Simulation summary

When the reaction O-H* + Ru(EtCp)2 → O-Ru(EtCp)* + EtCpH (Ru(EtCp)2 = bis(ethylcyclopentadienyl)ruthenium) at a full inhibitor layer of ethanol (bound by EtOH + OH* → C2H5O* + H2O; 3.4 per nm²), less one molecule per cell, on amorphous MoO3 with 4.1 OH per nm² (a model of molybdenum's native oxide) (1.46 nm² cell) is calculated with rev-vdW-DF2//r2SCAN+rVV10 (remark: not checked against measurements; from a constrained structure, not a true saddle; one patch of a glass that a learned potential made; the adsorbed precursor is ionized, so this holds only at about one per cell), the activation energy from the adsorbed state is 1.49 eV. We ran r2SCAN+rVV10 on the reaction Hacac → acac* + H* (by O-H scission, with the H going to the surface's N; Hacac = acetylacetone (enol)) on uncovered cubic TaN(100) in a distorted form (1.54 nm² of surface per supercell) (remark: this method missed its lab check on barriers; a lower path may exist; a structure isn't fully relaxed; its electronic state is in doubt; the ideal slab's distortion is peculiar to this cell) and found that its activation energy from the adsorbed state is 1.45 eV and its E$_{TS}$ relative to the separated reactants is -2.02 eV. We ran r2SCAN+rVV10 on the reaction MoOCl4 → MoCl4* + O* (in which further bonds part too) on TiN(111), with a full layer of F in the places of the next N (0.93 nm² cell) (remark: this method missed its lab check on barriers; a structure isn't fully relaxed; includes a rearrangement of the surface; its electronic state is in doubt; other bonds change too; the path was followed in a higher electronic state; the saddle may be that of another motion) and found that its activation energy from the adsorbed state is 0.27 eV. When the reaction Ge-H* + PH2(tBu) → Ge-tBu* + PH3 (PH2(tBu) = (tert-butyl)phosphine) on Ge(100)-(2×1), with one H on each dimer atom (1.28 nm² cell) is calculated with rev-vdW-DF2//r2SCAN+rVV10 (remark: r2SCAN+rVV10 missed its lab check on barriers; from a constrained structure, not a true saddle), the activation energy from the adsorbed state is 1.91 eV and the E$_{TS}$ relative to the separated reactants is 1.59 eV. When the reaction O-H* + MoCp2H2 → O-MoH(C5H5)2* + H2 (MoCp2H2 = bis(cyclopentadienyl)dihydridomolybdenum) on amorphous HfO$_2$ surface bearing 6.7 OH groups per nm² (1.19 nm² of surface per supercell) is calculated with ωB97M-V//r2SCAN+rVV10 (remark: r2SCAN+rVV10 missed its lab check on barriers; one patch of a glass that a learned potential made), the activation energy from the adsorbed state is 2.40 eV and the E$_{TS}$ relative to the separated reactants is 0.87 eV. We ran rev-vdW-DF2//r2SCAN+rVV10 on the reaction C2H5O* + H2 → EtOH + H* at a full inhibitor layer of ethanol (bound by EtOH + OH* → C2H5O* + H2O; 4.5 per nm²) on hydroxylated m-ZrO$_2$(-111) with 4.5 bridging OH/nm² (1.33 nm² of surface per supercell) (remark: r2SCAN+rVV10 missed its lab check on layers' densities and losses) and found that its activation energy from the adsorbed state is 1.34 eV, its E$_{TS}$ relative to the separated reactants is 1.24 eV, its ΔE$_{rxn}$ (separated reactants → adsorbed products) is 0.90 eV, its ΔE$_r$ for non-interacting reactants going to non-interacting products is 1.92 eV and its desorption energy of the gaseous by-product is 1.01 eV. When the reaction Ru(EtCp)* + H2 → RuH(EtCp)* + H* (with that H on an atom that held the fragment) on product state of O-H* + Ru(EtCp)(NC4H4) → O-Ru(EtCp)* + pyrrole on a-Al$_2$O$_3$ at 7.2 OH nm⁻² (1.11 nm² of surface per supercell) is calculated with rev-vdW-DF2//r2SCAN+rVV10 (remark: not checked against measurements; one patch of a glass that a learned potential made; the precursor's own reaction is doubtful; the reference surface relaxed to a lower form; the slab has a lower form), the activation energy from the adsorbed state is 0.96 eV, the E$_{TS}$ relative to the separated reactants is 0.78 eV and the ΔE$_{rxn}$ (separated reactants → adsorbed products) is 0.72 eV. When the reaction Si-H* + HfCl4 → Si-Cl* + HfHCl3 on Si(110), with one H on each top Si atom (1.25 nm² cell) is calculated with rev-vdW-DF2//r2SCAN+rVV10 (remark: r2SCAN+rVV10 missed its lab check on barriers), the activation energy from the adsorbed state is 1.33 eV and the E$_{TS}$ relative to the separated reactants is 0.97 eV.